Simulation summary

HSE06 on r²SCAN geometries run on amorphous multicomponent oxide with In, Ga and Zn cations in a mole ratio of 5:1:6, O atom (neighbours Zn at 1.90 Å (which has 4 O), In at 2.05 Å (5 O), In at 2.14 Å (6 O); 2.43 Å from the defect) at an O vacancy holding two H (charge +1; as two H on metals; the missing O was bonded to 2 In and 1 Ga; nearest metals Ga at 1.7 Å, In at 2.1 Å, Zn at 3.1 Å, In at 3.3 Å and Zn at 3.3 Å) (remark: a learned potential made the glass; the structure isn't a minimum in HSE06; this form is never the stable one in HSE06) finished: contact hyperfine parameter for O-17 = -35.9 MHz, ¹⁷O hyperfine principal value (smallest in magnitude) = -11.5 MHz, principal ¹⁷O HFCC (middle in magnitude) = -11.7 MHz, largest-magnitude principal value of the ¹⁷O hyperfine tensor = -84.4 MHz
DFT-r2SCAN run on amorphous In-Ga-Zn oxide (In:Ga:Zn = 2:1:2), O atom (neighbours In at 2.07 Å (which has 5 O), In at 2.07 Å (4 O), In at 2.09 Å (6 O); 3.92 Å from the defect) at an O vacancy holding one H (charge 0; as H on metal; the missing O was bonded to 1 In, 1 Ga and 1 Zn; nearest metals Ga at 1.8 Å, Zn at 1.9 Å, In at 2.7 Å, Zn at 3.0 Å and Zn at 3.3 Å) (remark: not checked against measurements; a learned potential made the glass; it may ionize in a larger cell; this form is never the stable one in HSE06) finished: contact hyperfine parameter for O-17 = -56.6 MHz, ¹⁷O hyperfine principal value (smallest in magnitude) = -47.1 MHz, principal ¹⁷O HFCC (middle in magnitude) = -47.4 MHz, largest-magnitude principal value of the ¹⁷O hyperfine tensor = -75.4 MHz